Relaxed structures from a DFT study of CHOH adsorbed on Ir(111) precovered with 1.2 (EtCp) per nm²

They can include metastable forms and reference structures, such as a clean host or a free molecule. Learned potentials proposed many of the starting structures, and made any amorphous part.

A slab (C15H20Ir150O), relaxed in rev-vdW-DF2 with the first 100 atoms held:
186
Lattice="13.643 0 0 -6.8215 11.8152 0 0 0 30" pbc="T T F"
Ir 1.364 0.788 6
Ir 4.093 0.788 6
Ir 6.821 0.788 6
Ir 9.55 0.788 6
Ir 12.279 0.788 6
Ir 0 3.151 6
Ir 2.729 3.151 6
Ir 5.457 3.151 6
Ir 8.186 3.151 6
Ir 10.914 3.151 6
Ir -1.364 5.514 6
Ir 1.364 5.514 6
Ir 4.093 5.514 6
Ir 6.822 5.514 6
Ir 9.55 5.514 6
Ir -2.729 7.877 6
Ir 0 7.877 6
Ir 2.729 7.877 6
Ir 5.457 7.877 6
Ir 8.186 7.877 6
Ir -4.093 10.24 6
Ir -1.364 10.24 6
Ir 1.364 10.24 6
Ir 4.093 10.24 6
Ir 6.822 10.24 6
Ir 0 0 8.228
Ir 2.729 0 8.228
Ir 5.457 0 8.228
Ir 8.186 0 8.228
Ir 10.914 0 8.228
Ir -1.364 2.363 8.228
Ir 1.364 2.363 8.228
Ir 4.093 2.363 8.228
Ir 6.822 2.363 8.228
Ir 9.55 2.363 8.228
Ir -2.729 4.726 8.228
Ir 0 4.726 8.228
Ir 2.729 4.726 8.228
Ir 5.457 4.726 8.228
Ir 8.186 4.726 8.228
Ir -4.093 7.089 8.228
Ir -1.364 7.089 8.228
Ir 1.364 7.089 8.228
Ir 4.093 7.089 8.228
Ir 6.821 7.089 8.228
Ir -5.457 9.452 8.228
Ir -2.729 9.452 8.228
Ir 0 9.452 8.228
Ir 2.729 9.452 8.228
Ir 5.457 9.452 8.228
Ir 0 1.575 10.456
Ir 2.729 1.575 10.456
Ir 5.457 1.575 10.456
Ir 8.186 1.575 10.456
Ir 10.914 1.575 10.456
Ir -1.364 3.938 10.456
Ir 1.364 3.938 10.456
Ir 4.093 3.938 10.456
Ir 6.822 3.938 10.456
Ir 9.55 3.938 10.456
Ir -2.729 6.301 10.456
Ir 0 6.301 10.456
Ir 2.729 6.301 10.456
Ir 5.457 6.301 10.456
Ir 8.186 6.301 10.456
Ir -4.093 8.665 10.456
Ir -1.364 8.665 10.456
Ir 1.364 8.665 10.456
Ir 4.093 8.665 10.456
Ir 6.821 8.665 10.456
Ir -5.457 11.027 10.456
Ir -2.729 11.027 10.456
Ir 0 11.027 10.456
Ir 2.729 11.027 10.456
Ir 5.457 11.027 10.456
Ir 1.364 0.788 12.684
Ir 4.093 0.788 12.684
Ir 6.821 0.788 12.684
Ir 9.55 0.788 12.684
Ir 12.279 0.788 12.684
Ir 0 3.151 12.684
Ir 2.729 3.151 12.684
Ir 5.457 3.151 12.684
Ir 8.186 3.151 12.684
Ir 10.914 3.151 12.684
Ir -1.364 5.514 12.684
Ir 1.364 5.514 12.684
Ir 4.093 5.514 12.684
Ir 6.822 5.514 12.684
Ir 9.55 5.514 12.684
Ir -2.729 7.877 12.684
Ir 0 7.877 12.684
Ir 2.729 7.877 12.684
Ir 5.457 7.877 12.684
Ir 8.186 7.877 12.684
Ir -4.093 10.24 12.684
Ir -1.364 10.24 12.684
Ir 1.364 10.24 12.684
Ir 4.093 10.24 12.684
Ir 6.822 10.24 12.684
Ir 0.008 0.004 14.901
Ir 2.733 0.004 14.92
Ir 8.19 0.011 14.905
Ir 10.92 0.024 14.922
Ir 1.38 2.36 14.918
Ir 4.082 2.356 14.913
Ir 6.826 2.359 14.91
Ir 9.556 2.364 14.919
Ir 12.268 2.354 14.912
Ir 0 4.723 14.9
Ir 2.731 4.736 14.9
Ir 5.456 4.723 14.897
Ir 8.203 4.721 14.908
Ir 10.905 4.712 14.901
Ir -4.091 7.087 14.893
Ir -1.363 7.091 14.896
Ir 1.379 7.081 14.901
Ir 4.086 7.081 14.902
Ir 6.824 7.093 14.893
Ir -5.452 9.465 14.907
Ir -2.726 9.478 14.923
Ir 0 9.455 14.894
Ir 2.731 9.451 14.895
Ir 5.463 9.457 14.894
Ir -1.377 11.813 14.906
Ir -0.014 1.584 17.053
Ir 5.479 1.591 17.052
Ir -1.335 3.963 17.052
Ir 1.352 3.957 17.071
Ir 4.104 3.965 17.07
Ir 6.791 3.961 17.055
Ir -2.721 6.321 17.07
Ir -0.009 6.298 17.077
Ir 5.473 6.306 17.078
Ir 8.181 6.322 17.074
Ir -4.092 8.628 17.059
Ir -1.344 8.653 17.074
Ir 1.366 8.67 17.073
Ir 4.104 8.675 17.072
Ir 6.814 8.655 17.086
Ir 0.012 11.007 17.072
Ir 2.725 10.988 17.061
Ir 5.467 11.011 17.072
Ir 8.169 1.555 17.154
Ir 9.541 3.967 17.248
Ir -5.47 11.007 17.154
Ir 10.928 1.547 17.317
Ir 2.72 1.606 17.259
Ir 2.722 6.306 17.326
Ir -2.711 10.994 17.316
C 8.681 1.878 19.196
C 2.761 6.346 19.225
C -4.961 11.328 19.197
C 4.189 0.041 19.335
C 2.03 0.997 19.258
C 3.431 1.321 19.304
C 10.073 1.317 19.35
C 11.005 2.416 19.334
C 8.843 3.363 19.253
C 10.241 3.692 19.301
C -3.572 10.762 19.349
H 4.446 7.164 19.409
H -1.41 8.848 19.518
H 5.409 11.223 19.499
H 1.246 1.649 19.648
H 8.053 4.012 19.633
H -3.949 8.663 19.613
H 2.88 11.032 19.622
H 3.837 2.238 19.734
H 10.644 4.613 19.726
H 7.907 1.438 19.84
H 12.002 2.372 19.777
H -5.736 10.887 19.838
H -1.636 11.801 19.775
H 1.943 5.96 19.854
O 3.718 6.825 20.002
C 10.245 0.038 20.136
C -3.406 9.48 20.133
C -1.984 9.043 20.446
C 4.849 11.419 20.437
H 12.224 0.369 21.003
H -1.987 8.111 21.029
H -1.434 9.805 21.019
H 4.854 10.487 21.021
H 9.702 0.194 21.09
H -3.958 9.635 21.082

A slab (C15H20Ir150O), relaxed in rev-vdW-DF2 with the first 100 atoms held:
186
Lattice="13.643 0 0 -6.8215 11.8152 0 0 0 30" pbc="T T F"
Ir 1.364 0.788 6
Ir 4.093 0.788 6
Ir 6.821 0.788 6
Ir 9.55 0.788 6
Ir 12.279 0.788 6
Ir 0 3.151 6
Ir 2.729 3.151 6
Ir 5.457 3.151 6
Ir 8.186 3.151 6
Ir 10.914 3.151 6
Ir -1.364 5.514 6
Ir 1.364 5.514 6
Ir 4.093 5.514 6
Ir 6.822 5.514 6
Ir 9.55 5.514 6
Ir -2.729 7.877 6
Ir 0 7.877 6
Ir 2.729 7.877 6
Ir 5.457 7.877 6
Ir 8.186 7.877 6
Ir -4.093 10.24 6
Ir -1.364 10.24 6
Ir 1.364 10.24 6
Ir 4.093 10.24 6
Ir 6.822 10.24 6
Ir 0 0 8.228
Ir 2.729 0 8.228
Ir 5.457 0 8.228
Ir 8.186 0 8.228
Ir 10.914 0 8.228
Ir -1.364 2.363 8.228
Ir 1.364 2.363 8.228
Ir 4.093 2.363 8.228
Ir 6.822 2.363 8.228
Ir 9.55 2.363 8.228
Ir -2.729 4.726 8.228
Ir 0 4.726 8.228
Ir 2.729 4.726 8.228
Ir 5.457 4.726 8.228
Ir 8.186 4.726 8.228
Ir -4.093 7.089 8.228
Ir -1.364 7.089 8.228
Ir 1.364 7.089 8.228
Ir 4.093 7.089 8.228
Ir 6.821 7.089 8.228
Ir -5.457 9.452 8.228
Ir -2.729 9.452 8.228
Ir 0 9.452 8.228
Ir 2.729 9.452 8.228
Ir 5.457 9.452 8.228
Ir 0 1.575 10.456
Ir 2.729 1.575 10.456
Ir 5.457 1.575 10.456
Ir 8.186 1.575 10.456
Ir 10.914 1.575 10.456
Ir -1.364 3.938 10.456
Ir 1.364 3.938 10.456
Ir 4.093 3.938 10.456
Ir 6.822 3.938 10.456
Ir 9.55 3.938 10.456
Ir -2.729 6.301 10.456
Ir 0 6.301 10.456
Ir 2.729 6.301 10.456
Ir 5.457 6.301 10.456
Ir 8.186 6.301 10.456
Ir -4.093 8.665 10.456
Ir -1.364 8.665 10.456
Ir 1.364 8.665 10.456
Ir 4.093 8.665 10.456
Ir 6.821 8.665 10.456
Ir -5.457 11.027 10.456
Ir -2.729 11.027 10.456
Ir 0 11.027 10.456
Ir 2.729 11.027 10.456
Ir 5.457 11.027 10.456
Ir 1.364 0.788 12.684
Ir 4.093 0.788 12.684
Ir 6.821 0.788 12.684
Ir 9.55 0.788 12.684
Ir 12.279 0.788 12.684
Ir 0 3.151 12.684
Ir 2.729 3.151 12.684
Ir 5.457 3.151 12.684
Ir 8.186 3.151 12.684
Ir 10.914 3.151 12.684
Ir -1.364 5.514 12.684
Ir 1.364 5.514 12.684
Ir 4.093 5.514 12.684
Ir 6.822 5.514 12.684
Ir 9.55 5.514 12.684
Ir -2.729 7.877 12.684
Ir 0 7.877 12.684
Ir 2.729 7.877 12.684
Ir 5.457 7.877 12.684
Ir 8.186 7.877 12.684
Ir -4.093 10.24 12.684
Ir -1.364 10.24 12.684
Ir 1.364 10.24 12.684
Ir 4.093 10.24 12.684
Ir 6.822 10.24 12.684
Ir 2.726 0.003 14.916
Ir 5.452 0.002 14.904
Ir 8.189 0.018 14.909
Ir 10.915 0.018 14.913
Ir 6.831 2.35 14.921
Ir 12.271 2.35 14.92
Ir 1.38 2.355 14.913
Ir 4.078 2.362 14.921
Ir 9.551 2.359 14.914
Ir 0.003 4.723 14.899
Ir 2.731 4.734 14.902
Ir 5.457 4.723 14.896
Ir 8.194 4.717 14.902
Ir 10.909 4.717 14.9
Ir -4.092 7.09 14.896
Ir -1.364 7.09 14.892
Ir 1.377 7.078 14.903
Ir 4.084 7.079 14.903
Ir 6.824 7.09 14.893
Ir -5.459 9.47 14.922
Ir -2.732 9.464 14.908
Ir 0 9.453 14.897
Ir 2.73 9.452 14.9
Ir 5.464 9.456 14.893
Ir -6.808 11.813 14.909
Ir -0.012 1.587 17.05
Ir 5.469 1.588 17.059
Ir -1.333 3.964 17.061
Ir 1.355 3.959 17.071
Ir 4.101 3.963 17.076
Ir 6.795 3.967 17.058
Ir 9.551 3.969 17.145
Ir -2.723 6.315 17.08
Ir -0.012 6.3 17.078
Ir 5.473 6.302 17.083
Ir 8.182 6.309 17.075
Ir -4.09 8.623 17.06
Ir 6.803 8.647 17.085
Ir -1.356 8.654 17.075
Ir 1.359 8.671 17.073
Ir 4.1 8.679 17.073
Ir -0.007 11.005 17.071
Ir 2.728 10.984 17.055
Ir 5.455 11.001 17.066
Ir -2.702 11.009 17.152
Ir 2.738 1.603 17.272
Ir 8.159 1.572 17.265
Ir 10.939 1.575 17.266
Ir 2.719 6.306 17.323
Ir -5.473 11.002 17.27
C 9.549 3.419 19.212
C 2.751 6.348 19.224
C -3.183 11.293 19.213
C 3.423 0.966 19.259
C 8.808 1.121 19.308
C 10.298 1.124 19.308
C 2.017 1.267 19.311
C 8.367 2.489 19.259
C 10.733 2.493 19.259
C -4.576 10.727 19.26
C -5.545 11.788 19.313
H 4.476 7.077 19.415
H 4.193 1.627 19.666
H 7.41 2.831 19.661
H 11.69 2.839 19.659
H -4.756 9.727 19.661
H 8.239 0.304 19.753
H 10.868 0.307 19.753
H 1.597 2.169 19.758
H 1.91 6.008 19.849
H -6.535 11.693 19.762
H 8.665 5.22 19.979
H 10.428 5.221 19.982
O 3.727 6.777 20.004
H -2.058 9.635 19.993
H -1.183 11.165 19.985
C 9.547 4.588 20.186
C -2.17 10.715 20.192
C 9.544 4.135 21.651
C -2.565 10.948 21.657
H 4.169 0.207 21.883
H 8.655 3.528 21.882
H 10.433 3.529 21.887
H -3.532 10.478 21.891
H 9.542 5.003 22.326
H -1.812 10.521 22.334

A slab (C15H20Ir150O), relaxed in rev-vdW-DF2 with the first 100 atoms held:
186
Lattice="13.643 0 0 -6.8215 11.8152 0 0 0 30" pbc="T T F"
Ir 1.364 0.788 6
Ir 4.093 0.788 6
Ir 6.821 0.788 6
Ir 9.55 0.788 6
Ir 12.279 0.788 6
Ir 0 3.151 6
Ir 2.729 3.151 6
Ir 5.457 3.151 6
Ir 8.186 3.151 6
Ir 10.914 3.151 6
Ir -1.364 5.514 6
Ir 1.364 5.514 6
Ir 4.093 5.514 6
Ir 6.822 5.514 6
Ir 9.55 5.514 6
Ir -2.729 7.877 6
Ir 0 7.877 6
Ir 2.729 7.877 6
Ir 5.457 7.877 6
Ir 8.186 7.877 6
Ir -4.093 10.24 6
Ir -1.364 10.24 6
Ir 1.364 10.24 6
Ir 4.093 10.24 6
Ir 6.822 10.24 6
Ir 0 0 8.228
Ir 2.729 0 8.228
Ir 5.457 0 8.228
Ir 8.186 0 8.228
Ir 10.914 0 8.228
Ir -1.364 2.363 8.228
Ir 1.364 2.363 8.228
Ir 4.093 2.363 8.228
Ir 6.822 2.363 8.228
Ir 9.55 2.363 8.228
Ir -2.729 4.726 8.228
Ir 0 4.726 8.228
Ir 2.729 4.726 8.228
Ir 5.457 4.726 8.228
Ir 8.186 4.726 8.228
Ir -4.093 7.089 8.228
Ir -1.364 7.089 8.228
Ir 1.364 7.089 8.228
Ir 4.093 7.089 8.228
Ir 6.821 7.089 8.228
Ir -5.457 9.452 8.228
Ir -2.729 9.452 8.228
Ir 0 9.452 8.228
Ir 2.729 9.452 8.228
Ir 5.457 9.452 8.228
Ir 0 1.575 10.456
Ir 2.729 1.575 10.456
Ir 5.457 1.575 10.456
Ir 8.186 1.575 10.456
Ir 10.914 1.575 10.456
Ir -1.364 3.938 10.456
Ir 1.364 3.938 10.456
Ir 4.093 3.938 10.456
Ir 6.822 3.938 10.456
Ir 9.55 3.938 10.456
Ir -2.729 6.301 10.456
Ir 0 6.301 10.456
Ir 2.729 6.301 10.456
Ir 5.457 6.301 10.456
Ir 8.186 6.301 10.456
Ir -4.093 8.665 10.456
Ir -1.364 8.665 10.456
Ir 1.364 8.665 10.456
Ir 4.093 8.665 10.456
Ir 6.821 8.665 10.456
Ir -5.457 11.027 10.456
Ir -2.729 11.027 10.456
Ir 0 11.027 10.456
Ir 2.729 11.027 10.456
Ir 5.457 11.027 10.456
Ir 1.364 0.788 12.684
Ir 4.093 0.788 12.684
Ir 6.821 0.788 12.684
Ir 9.55 0.788 12.684
Ir 12.279 0.788 12.684
Ir 0 3.151 12.684
Ir 2.729 3.151 12.684
Ir 5.457 3.151 12.684
Ir 8.186 3.151 12.684
Ir 10.914 3.151 12.684
Ir -1.364 5.514 12.684
Ir 1.364 5.514 12.684
Ir 4.093 5.514 12.684
Ir 6.822 5.514 12.684
Ir 9.55 5.514 12.684
Ir -2.729 7.877 12.684
Ir 0 7.877 12.684
Ir 2.729 7.877 12.684
Ir 5.457 7.877 12.684
Ir 8.186 7.877 12.684
Ir -4.093 10.24 12.684
Ir -1.364 10.24 12.684
Ir 1.364 10.24 12.684
Ir 4.093 10.24 12.684
Ir 6.822 10.24 12.684
Ir 0.008 0 14.9
Ir 2.729 0 14.921
Ir 5.439 0 14.908
Ir 8.186 0.013 14.901
Ir 10.919 0.025 14.926
Ir 1.38 2.358 14.917
Ir 4.085 2.357 14.915
Ir 6.825 2.359 14.911
Ir 9.554 2.365 14.917
Ir 12.267 2.353 14.91
Ir -0.004 4.721 14.898
Ir 2.736 4.718 14.884
Ir 5.463 4.72 14.884
Ir 8.197 4.721 14.911
Ir 10.904 4.712 14.9
Ir -1.366 7.09 14.892
Ir 1.367 7.091 14.891
Ir 4.106 7.081 14.902
Ir 6.815 7.093 14.905
Ir 9.547 7.09 14.894
Ir 2.745 9.45 14.928
Ir -5.452 9.461 14.902
Ir -2.73 9.48 14.924
Ir -0.003 9.46 14.886
Ir 5.471 9.453 14.902
Ir -0.015 1.589 17.051
Ir 5.477 1.59 17.053
Ir -1.33 3.963 17.051
Ir 1.366 3.97 17.072
Ir 4.097 3.988 17.075
Ir 6.784 3.966 17.052
Ir -2.718 6.321 17.067
Ir 0.004 6.306 17.083
Ir 2.705 6.293 17.079
Ir 8.226 6.3 17.071
Ir -4.102 8.627 17.055
Ir -1.353 8.652 17.076
Ir 1.344 8.661 17.076
Ir 4.036 8.694 17.089
Ir -5.481 11.001 17.146
Ir 0.001 11.013 17.072
Ir 2.703 11.007 17.058
Ir 5.47 11.036 17.073
Ir 8.165 1.558 17.162
Ir 5.466 6.302 17.196
Ir 6.803 8.644 17.208
Ir 10.929 1.55 17.32
Ir 2.718 1.609 17.256
Ir 9.543 3.963 17.25
Ir -2.714 10.999 17.315
C 5.906 7.603 18.725
C 8.69 1.877 19.202
O 4.705 8.288 19.239
C -4.973 11.32 19.193
C 4.175 0.04 19.335
C 2.013 0.989 19.253
C 3.412 1.318 19.305
C 11.012 2.429 19.334
C 8.846 3.362 19.257
C 10.241 3.701 19.302
C -3.582 10.757 19.346
C 10.086 1.323 19.352
H 4.072 7.589 19.521
H -1.417 8.849 19.522
H 5.433 11.237 19.477
H 1.226 1.639 19.638
H 8.051 4.008 19.634
H 6.507 7.255 19.579
H -3.958 8.659 19.61
H 2.91 11.038 19.639
H 3.812 2.236 19.737
H 10.642 4.623 19.724
H 7.921 1.433 19.85
H 12.011 2.391 19.771
H -5.748 10.877 19.833
H -1.651 11.803 19.779
C 10.277 0.049 20.141
C -3.417 9.477 20.131
C -1.995 9.041 20.448
C 4.889 11.444 20.423
H 12.268 0.408 20.966
H -1.997 8.107 21.028
H -1.449 9.804 21.024
H 4.914 10.518 21.015
H 9.746 0.207 21.103
H -3.971 9.633 21.079

A slab (C15H20Ir150O), relaxed in rev-vdW-DF2 with the first 100 atoms held:
186
Lattice="13.643 0 0 -6.8215 11.8152 0 0 0 30" pbc="T T F"
Ir 1.364 0.788 6
Ir 4.093 0.788 6
Ir 6.821 0.788 6
Ir 9.55 0.788 6
Ir 12.279 0.788 6
Ir 0 3.151 6
Ir 2.729 3.151 6
Ir 5.457 3.151 6
Ir 8.186 3.151 6
Ir 10.914 3.151 6
Ir -1.364 5.514 6
Ir 1.364 5.514 6
Ir 4.093 5.514 6
Ir 6.822 5.514 6
Ir 9.55 5.514 6
Ir -2.729 7.877 6
Ir 0 7.877 6
Ir 2.729 7.877 6
Ir 5.457 7.877 6
Ir 8.186 7.877 6
Ir -4.093 10.24 6
Ir -1.364 10.24 6
Ir 1.364 10.24 6
Ir 4.093 10.24 6
Ir 6.822 10.24 6
Ir 0 0 8.228
Ir 2.729 0 8.228
Ir 5.457 0 8.228
Ir 8.186 0 8.228
Ir 10.914 0 8.228
Ir -1.364 2.363 8.228
Ir 1.364 2.363 8.228
Ir 4.093 2.363 8.228
Ir 6.822 2.363 8.228
Ir 9.55 2.363 8.228
Ir -2.729 4.726 8.228
Ir 0 4.726 8.228
Ir 2.729 4.726 8.228
Ir 5.457 4.726 8.228
Ir 8.186 4.726 8.228
Ir -4.093 7.089 8.228
Ir -1.364 7.089 8.228
Ir 1.364 7.089 8.228
Ir 4.093 7.089 8.228
Ir 6.821 7.089 8.228
Ir -5.457 9.452 8.228
Ir -2.729 9.452 8.228
Ir 0 9.452 8.228
Ir 2.729 9.452 8.228
Ir 5.457 9.452 8.228
Ir 0 1.575 10.456
Ir 2.729 1.575 10.456
Ir 5.457 1.575 10.456
Ir 8.186 1.575 10.456
Ir 10.914 1.575 10.456
Ir -1.364 3.938 10.456
Ir 1.364 3.938 10.456
Ir 4.093 3.938 10.456
Ir 6.822 3.938 10.456
Ir 9.55 3.938 10.456
Ir -2.729 6.301 10.456
Ir 0 6.301 10.456
Ir 2.729 6.301 10.456
Ir 5.457 6.301 10.456
Ir 8.186 6.301 10.456
Ir -4.093 8.665 10.456
Ir -1.364 8.665 10.456
Ir 1.364 8.665 10.456
Ir 4.093 8.665 10.456
Ir 6.821 8.665 10.456
Ir -5.457 11.027 10.456
Ir -2.729 11.027 10.456
Ir 0 11.027 10.456
Ir 2.729 11.027 10.456
Ir 5.457 11.027 10.456
Ir 1.364 0.788 12.684
Ir 4.093 0.788 12.684
Ir 6.821 0.788 12.684
Ir 9.55 0.788 12.684
Ir 12.279 0.788 12.684
Ir 0 3.151 12.684
Ir 2.729 3.151 12.684
Ir 5.457 3.151 12.684
Ir 8.186 3.151 12.684
Ir 10.914 3.151 12.684
Ir -1.364 5.514 12.684
Ir 1.364 5.514 12.684
Ir 4.093 5.514 12.684
Ir 6.822 5.514 12.684
Ir 9.55 5.514 12.684
Ir -2.729 7.877 12.684
Ir 0 7.877 12.684
Ir 2.729 7.877 12.684
Ir 5.457 7.877 12.684
Ir 8.186 7.877 12.684
Ir -4.093 10.24 12.684
Ir -1.364 10.24 12.684
Ir 1.364 10.24 12.684
Ir 4.093 10.24 12.684
Ir 6.822 10.24 12.684
Ir 0.007 0.006 14.906
Ir 2.731 0.019 14.925
Ir 5.45 0.005 14.885
Ir 8.193 0.005 14.89
Ir 10.917 0.002 14.897
Ir -1.358 2.36 14.899
Ir 1.368 2.361 14.918
Ir 4.08 2.359 14.908
Ir 6.824 2.376 14.901
Ir 9.556 2.389 14.922
Ir 0.012 4.715 14.908
Ir 2.716 4.713 14.915
Ir 5.46 4.723 14.909
Ir 8.193 4.728 14.918
Ir 10.904 4.718 14.914
Ir -1.368 7.096 14.902
Ir 1.363 7.094 14.892
Ir 4.091 7.084 14.898
Ir 6.839 7.083 14.91
Ir 9.546 7.078 14.903
Ir -5.452 9.447 14.901
Ir 0 9.443 14.907
Ir 5.457 9.45 14.899
Ir -2.726 9.453 14.892
Ir 2.724 9.451 14.888
Ir -1.378 3.935 17.05
Ir 0 6.268 17.041
Ir 8.188 1.544 17.06
Ir 5.466 1.562 17.072
Ir 10.919 1.55 17.073
Ir 4.113 3.956 17.054
Ir -2.701 6.321 17.059
Ir 2.734 6.329 17.076
Ir 5.424 6.324 17.056
Ir -4.063 8.678 17.069
Ir 4.064 8.668 17.079
Ir 6.812 8.68 17.077
Ir -5.461 10.985 17.061
Ir -2.699 11.011 17.073
Ir 2.726 11.014 17.073
Ir 5.445 11.011 17.083
Ir 0.007 11.082 17.053
Ir -0.013 1.543 17.153
Ir 6.806 3.922 17.154
Ir 8.175 6.333 17.249
Ir -1.338 8.661 17.227
Ir 1.346 8.66 17.229
Ir 2.751 1.533 17.313
Ir 9.568 3.914 17.316
Ir 1.36 3.953 17.262
C 0.003 8.585 18.847
C 0.497 1.851 19.198
C 7.321 4.244 19.196
C 1.888 1.288 19.348
C 2.824 2.384 19.337
C 0.663 3.335 19.261
C 2.062 3.663 19.307
C 8.713 3.682 19.349
C 9.645 4.782 19.334
C 7.484 5.729 19.255
C 8.881 6.059 19.302
H 0.002 7.626 19.391
H 0.025 10.441 19.356
H 10.87 1.771 19.487
H -2.783 11.167 19.481
H 8.342 1.584 19.619
H 6.694 6.377 19.638
H -5.319 11.005 19.609
H -0.124 3.984 19.651
H 2.465 4.58 19.739
H 9.285 6.979 19.726
H -0.278 1.406 19.836
H 3.82 2.332 19.777
H 6.547 3.804 19.84
H 10.642 4.737 19.775
O 0.005 9.559 19.809
C 2.057 0.003 20.125
C 8.888 2.403 20.133
C 10.314 1.965 20.428
C -3.341 11.371 20.418
H 4.046 0.315 20.98
H 10.319 1.03 21.006
H 10.87 2.728 20.995
H -3.337 10.438 21
H 1.518 0.156 21.081
H 8.348 2.557 21.09
